Calculated properties

Task: estimate the HSE06 result for an N dangling bond (backed by two Si) with added H near the interface of Si3N4 on the polar faces of Al0.25Ga0.75N (1.8 Å into the amorphous Si3N4 from interface 2, the N face, (000-1), of Al0.25Ga0.75N against Si3N4) (remark: one site in one model; shallow levels aren't counted; a lower structure may be missing).
Answer: stable charge across the gap of Al0.25Ga0.75N 0.00 e

Q: What does RPBE + harmonic transition-state theory on rescaled r2SCAN geometries and vibrations give for an added argon atom in amorphous TiN (average over simulation cells, without tunneling correction) (remark: not checked against measurements; the glass itself settled at a site, which makes this unsure; a most stable site has a host atom moved to another place, and a lower one may have been missed; mostly host atoms move at a saddle, so the prefactor is poor; leaves out a cell with no converged saddle; for H in metallic glasses such barriers are mostly above the measured ones; a learned potential made the glass; may be off by several orders of magnitude)?
A: The log10 of the diffusivity in m²/s (25 °C) is -90.3, the log10 of the diffusivity in m²/s (100 °C) is -73.6 and the log10 of the diffusivity in m²/s (400 °C) is -44.0.

Task: estimate the PBEsol result for a single Nb adatom on Mo(110) (unreacted with the surface) (remark: the same calculation in r2SCAN+rVV10 missed its lab check; the program warned about an electronic state).
Answer: binding energy against the free atom (positive if bound) 6.84 eV

Q: What does r2SCAN+rVV10 give for the band of the Si-H stretch of SiH bonded to three Ir (one mode per cell) at the reacting site after the step SiH3* → SiH2* + H* (earlier: SiH4 dissociates at its bond to H) on Ir(111) (clean) (1.0 nm² supercell) (remark: such values missed their lab check in r2SCAN+rVV10; one H had left the Si atom beforehand, which the equation doesn't show; the product may have lower forms)?
A: The harmonic wavenumber is 2222 cm-1, the anharmonic wavenumber (Morse estimate) is 2140 cm-1 and the harmonic wavenumber with D in place of H is 1602 cm-1.

Q: What does r2SCAN on HSE06 geometries give for a S–N defect pair (S_{O}–N_{O}) in OZn (charge 0, spin 1/2, about Cs symmetry, nucleus: Zn with 1 N at 1.97 Å and 3 O at 2.00 Å, 1.97 Å from the atom with the most spin) (remark: the isotropic part lacks core polarization)?
A: The isotropic ⁶⁷Zn hyperfine coupling a is -17.2 MHz and the axial ⁶⁷Zn hyperfine coupling b (A∥ = a + 2b) is 3.14 MHz.

Task: estimate the PBEsol on r2SCAN geometries result for a substitutional vanadium impurity at the Ta site in NTa₂ (space group P-31m, #162) (rich limits from the elemental reference phases or the onset of spontaneous vacancy formation, neglecting secondary compound phases) (remark: not checked against measurements).
Answer: solution energy (Ta-rich, V from bulk V) 0.22 eV and solution energy (N-rich, V from bulk V) -1.37 eV

Q: What does transition-state theory on r2SCAN+rVV10 give for a single W adatom on a 1-ML pseudomorphic Pd overlayer on Cu(100) (remark: not checked against measurements; a lower site may have been missed; the adatom is metastable, as it's lower once it enters or rearranges the surface; the adatom is partly embedded, or the surface buckles under it; probably depends on the cell's size; the added element's arrangement is assumed; the prefactor is assumed, and may be tenfold off)?
A: The rate per path of hopping in the easiest direction (25 °C) is 360000 s⁻¹, the rate per path of hopping in the easiest direction (100 °C) is 1.3e+07 s⁻¹, the rate per path of hopping in the easiest direction (250 °C) is 8.2e+08 s⁻¹ and the rate per path of hopping in the easiest direction (400 °C) is 8.8e+09 s⁻¹.

Q: What does r2SCAN on HSE06 geometries give for a vacancy–Si defect pair (Va_{O}–Si_{Hf}) in hafnon (HfO₄Si) (charge +1, spin 1/2, about Cs symmetry, nucleus: O with 1 Si at 1.63 Å and 2 Hf at 2.09 to 2.31 Å, 3.27 Å from the atom with the most spin, mean of 2 alike) (remark: this charge is never the stable one; in a test radical the isotropic part was over 25% off the all-electron value)?
A: The isotropic ¹⁷O hyperfine coupling a is -4.68 MHz and the axial ¹⁷O hyperfine coupling b (A∥ = a + 2b) is -1.81 MHz.

Q: What does r2SCAN+rVV10 give for the etch step Cl2(g) → Cl (on 1 Al) + Cl (on 1 O), with the surface's Al-O formed (Cl2 breaking its Cl-Cl bond) on bare amorphous Al2O3 (1.11 nm² cell) (remark: one patch of a glass that a learned potential made; so low a frequency is only rough)?
A: The lower bound on the transition state's imaginary frequency is 118 cm-1.

Q: What does HSE06 on r2SCAN geometries give for AsIn (space group F-43m, #216) (under uniaxial tension along [221], all other stress components relaxed) (remark: on a coarse k-mesh that may miss the band edges)?
A: The band gap (at r2SCAN's highest stress) is 0.22 eV.

Q: What does r2SCAN on PBEsol geometries give for randomly placed W atoms on Al sites in Al (space group Fm-3m) (5.8 per 100 lattice sites)?
A: The rough share of the projected density of states at the Fermi level (on Al) is 57 % and the rough share of the projected density of states at the Fermi level (on W) is 43 %.

Q: What does r2SCAN give for O on As's site in zinc-blende GaAs (space group F-43m) (net spin 1 μB at charge 0 and 0 μB at charge -1) (remark: one charge is never the lowest (negative U); one vibration describes it poorly; from an extrapolated curve; such barriers missed their lab check, and real ones can be far lower)?
A: The Marcus capture barrier (electron capture at charge 0) is 0.05 eV, the classical capture barrier from the configuration-coordinate curves (hole capture at charge -1) is 0.02 eV and the Marcus capture barrier (hole capture at charge -1) is 0.00 eV.

Q: What does HISS give for interstitial In near the interface of amorphous HfO2 on amorphous In3GaZn2O8 (0.7 Å into the amorphous In3GaZn2O8 from interface 1, bonded to 5 O at charge +3, bonded to 1 Hf + 3 O + 1 Zn at charge +1) (remark: one site in one model; the same calculation in HSE06 missed its lab check)?
A: The effective correlation energy U (charge +2) is -1.11 eV.

Q: What does RPBE on r2SCAN geometries give for a substitutional Ni impurity at the Ta site in N₆Ta₅ (space group P6₃/mcm, #193) (lowest-energy inequivalent site) (remark: not checked against measurements)?
A: The solution energy (against bulk Ni and bulk Ta) is 1.85 eV.

Q: What does r2SCAN+rVV10 give for the reaction GeH3SiH3(g) + H* → GeH3* + SiH4(g) (exchange with a surface group; the molecule's Ge atom gives one of its own H atoms to the leaving group, and takes the surface's) at a surface Si atom on Si(110) with hydrogen termination (1.25 nm² surface cell) (remark: not checked against measurements)?
A: The adsorption energy before reaction (negative if bound) is -0.23 eV, the reaction energy (from the separated reactants to the separated products) is -0.20 eV, the reaction energy (from the separated reactants to the adsorbed products, before desorption) is -0.36 eV and the desorption energy of the gaseous product is 0.16 eV.

Q: What does r2SCAN ΔSCF on r2SCAN+rVV10 geometries give for a Cl atom (bonded to Ga; one of 3 alike) of intact adsorbed GaCl3 on (101)-oriented α-cristobalite SiO₂ with surface concentrations of 2.4 × 10¹⁴ OSi(CH3)3/cm² and 2.4 × 10¹⁴ OH/cm² (θ = 0.61 nm⁻²) (remark: its lab check passed, but had no case like this; one of several forms of this termination)?
A: The core-level Cl 2p3/2 binding energy (from the vacuum level of the adsorbate-free surface, calibrated to one measured line) is 204.24 eV.

Q: What does r2SCAN on HSE06 geometries give for Cl on C's site next to P on C's site in 4H-SiC (space group P63mc) (4H polytype, charge -1, spin 1/2, on the hexagonal site of C and the quasi-cubic site of C, about C1 symmetry, nucleus: P with 4 Si at 2.10 to 2.15 Å, part of the defect, 4.85 Å from the atom with the most spin) (remark: probably depends on the cell's size)?
A: The net spin on the atom (in its Voronoi cell) is 0.000 electrons.

Task: estimate the ωB97M-V/SMD//B3LYP-D4 result for the first transition state in the aqueous cleavage of the In-N bond of In(OH)F(H2O)-NHIn(OH)2(H2O) (a cluster model of InN) by H2O2 (keeping its O-O bond) (3 further explicit waters, etchant at 1 mol/L, a path on which the metal first binds the new group; at this point: In-O forms).
Answer: In-N Wiberg bond order (bond to the leaving group) 0.45, intrinsic atomic orbital charge on the central In 1.58 e, intrinsic atomic orbital charge on the leaving N -1.00 e and In-O Wiberg bond order (forming bond) 0.07

Q: What does HSE06 give for a substitutional Cr impurity at the Ti site in rutile O₂Ti (spin state with total moment 1 μB for defect charge +1 and 2 μB for defect charge 0) (remark: depends on the cell's size; the host also self-traps holes; such barriers missed their lab check, and real ones can be far lower)?
A: The classical capture barrier from the configuration-coordinate curves (hole capture at charge 0) is 0.01 eV and the Marcus capture barrier (hole capture at charge 0) is 0.02 eV.

Task: estimate the r2SCAN result for an O atom (bonded to 4 In; 2.85 Å from the defect) at an O vacancy with one H 3.4 Å away (charge -1; as H on metal; the missing O was bonded to 3 In and 1 Zn; the metals nearest to the vacant site are In at 1.7 Å, In at 2.0 Å, In at 2.4 Å, In at 2.5 Å and Zn at 3.7 Å) in a-In-Zn-O (cation ratio In:Zn = 5:1) (remark: such values missed their lab check; a learned potential made the glass; the structure isn't a minimum in HSE06; it may ionize in a larger cell; metals trap two of the electrons, and in HSE06 such forms are almost never as stable as charge +1).
Answer: quadrupole coupling C_Q of ¹⁷O -4.14 MHz and field-gradient asymmetry η 0.70

Q: What does r2SCAN give for polar orthorhombic (Pca21) HfO2 with N on 3.12% of the anion sites and compensating vacancies on 1.56% of the O sites ((001) film at 0% biaxial strain, Hf32O61N2 cell, lowest unconstrained path found for polarization reversal in 32 formula units) (remark: not checked against measurements; the path passes a structure below both polar states)?
A: The switching barrier is 42.9 meV per formula unit.

Q: What does PBEsol give for Cr on Ag's site next to a vacancy of Ag in Ag (space group Fm-3m) (in the lowest form on its migration path) (remark: a rival form or path lies close; this method missed its lab check)?
A: The relaxation volume is -6.4 Å³.

Q: What does harmonic transition-state theory on RPBE//rev-vdW-DF2 give for cleavage of SiH₃Cl* into SiH₂Cl* + H* on a CoSi₂(111) slab terminated by Si and pre-covered by 1.8 PF₃ per nm² (1.12 nm² surface supercell) (remark: the saddle is mainly another motion than the bond's breaking; DFT didn't follow the whole path; the reactant is unbound in this method, so this means little)?
A: The log10 of the forward rate constant in s⁻¹ (200 °C) is 6.2, the log10 of the forward rate constant in s⁻¹ (300 °C) is 7.3 and the log10 of the forward rate constant in s⁻¹ (400 °C) is 8.1.

Q: What does ωB97X-D3(BJ) give for the protolysis reaction RuCl₄(g) + CH₃CH(CH₃)OH(g) → Ru(CH₃CH(CH₃)O)Cl₃(g) + HCl(g)?
A: The Ru-O distance (new bond in the first product) is 1.79 Å, the Ru-O Mayer bond order (new bond in the first product) is 1.06, the Hirshfeld charge on the Ru in the first product is 0.55 e, the H-Cl distance (new bond in the second product) is 1.28 Å and the H-Cl Mayer bond order (new bond in the second product) is 0.99.